1. a single W adatom on one layer of pseudomorphic Cu on Rh(111): RPBE (remark: the same calculation in r2SCAN+rVV10 missed its lab check on metal adatoms; the adatom is metastable, as it's lower once it enters or rearranges the surface; it's partly embedded in the top layer; the added element's arrangement is assumed) adsorption energy from the free atom (negative if bound) -4.347 eV
2. one Ti adatom on the Ag(111) surface biaxially compressed by 3%: PBEsol (remark: the same calculation in r2SCAN+rVV10 missed its lab check on metal adatoms) adsorption energy from the free atom (negative if bound) -2.978 eV